Calculated properties

With r2SCAN+rVV10, we obtain for Sb2Se5W (P1) a mass per unit volume of 6.35 g/cm³, a decomposition energy (negative if stable) of 47 meV per atom and a cohesive energy Ec of 3.80 eV/atom. With r2SCAN+D4, we obtain for LiHgBi (Pnma) a mass per unit volume of 8.73 g/cm³, a decomposition energy (negative if stable) of 37 meV per atom and a DOS at the Fermi level of 0.06 per eV per atom. With r2SCAN, we obtain for NaAg2Cu2Fe5Se10 (I-4) a mass per unit volume of 5.14 g/cm³, a decomposition energy (negative if stable) of 35 meV per atom and a cohesive energy Ec of 3.57 eV/atom. With r2SCAN+rVV10, we obtain for NbS3V (P312) a mass per unit volume of 4.61 g/cm³, a decomposition energy (negative if stable) of 9 meV per atom, a cohesive energy Ec of 5.55 eV/atom and a DOS at the Fermi level of 0.12 per eV per atom. With r2SCAN+rVV10, we obtain for Bi3InNi2 (Cmcm) a mass per unit volume of 10.38 g/cm³, a cohesive energy Ec of 3.44 eV/atom and a DOS at the Fermi level of 0.40 per eV per atom. With r2SCAN, we obtain for BaOTi (P-1) a mass per unit volume of 4.23 g/cm³, a decomposition energy (negative if stable) of 97 meV per atom, a cohesive energy Ec of 5.04 eV/atom and a DOS at the Fermi level of 0.37 per eV per atom. Calculations on Cu5FeRh6O13 (P21) with r2SCAN+U yield a mass per unit volume of 6.90 g/cm³ and a decomposition energy (negative if stable) of 25 meV per atom. With r2SCAN+rVV10, we obtain for Se4Ta3 (Pnnm) a mass per unit volume of 10.49 g/cm³, a cohesive energy Ec of 5.85 eV/atom and a DOS at the Fermi level of 0.301 per eV per atom.